Simulation summary

Q: What does PET-OMat-S (machine-learned potential) give for Al1 Co4 Ga1 Ge1 In1 (Pmm2, #25)?
A: The transverse speed of sound in a polycrystal is 2.476 km/s and the elastic Debye temperature is 353.2 K.

Task: estimate the r²SCAN result for Au4 Cs1 P2 Rb1 (I-4m2, #119).
Answer: transverse speed of sound in a polycrystal 0.834 km/s and elastic Debye temperature 88.06 K

Task: estimate the GGA-PBEsol result for Au2 Cl1 Cs3 H1 Rb1 (Pm, #6).
Answer: transverse speed of sound in a polycrystal 1.054 km/s and elastic Debye temperature 102.7 K

Task: estimate the HSE03 result for Al2 Pt1 Rh1 (P4/mmm, #123).
Answer: transverse speed of sound in a polycrystal 3.036 km/s and elastic Debye temperature 421.4 K

Q: What does r²SCAN give for MgLaMn2Al (I-4m2) (remark: doubtful: it relaxed to a cell whose proportions differ from the given one's by over 8%)?
A: The transverse speed of sound in a polycrystal is 1.974 km/s and the elastic Debye temperature is 234.0 K.

Q: What does GGA-PBEsol give for As1 Mg2 N3 (Cmc2_1, #36)?
A: The transverse speed of sound in a polycrystal is 4.301 km/s and the elastic Debye temperature is 622.5 K.

Task: estimate the GGA-PBEsol result for Al1 Ga2 N1 P2 (I-4m2, #119).
Answer: transverse speed of sound in a polycrystal 3.769 km/s and elastic Debye temperature 486.6 K

Task: estimate the SevenNet-l3i5 (machine-learned potential) result for Pt3 Ti8 Zn1 (C2/m, #12).
Answer: transverse speed of sound in a polycrystal 2.033 km/s and elastic Debye temperature 271.4 K

Task: estimate the GGA-PBEsol result for SrCaNCl (R3m).
Answer: transverse speed of sound in a polycrystal 3.141 km/s and elastic Debye temperature 380.1 K

Task: estimate the PET-OMat-S (machine-learned potential) result for Mo1 Nb3 V8 (P-4m2, #115).
Answer: transverse speed of sound in a polycrystal 2.777 km/s and elastic Debye temperature 377.0 K

Task: estimate the SOGGA11 result for Cd2 S3 Sr1 (Immm, #71).
Answer: transverse speed of sound in a polycrystal 2.438 km/s and elastic Debye temperature 285.5 K

Task: estimate the GGA-PBEsol result for As1 P7 Sr5 (Cm, #8).
Answer: transverse speed of sound in a polycrystal 2.962 km/s and elastic Debye temperature 332.4 K